Computed values

With r2SCAN meta-GGA, we obtain for K2NiF4-type ZrBa2O4 ((001) plane strained biaxially by -4.5%, remaining dimensions unchanged) a computed minimum direct band gap of 3.933 eV.
Calculations on SnPbSSe [P2/m] (+0.8% (010) biaxial strain) with HSEsol+SOC yield a computed minimum direct band gap of 0.223 eV, an energy relative to the unstrained structure of 1.921 meV/atom and an average of the two in-plane principal stresses (tension taken as positive) of 1.308 GPa.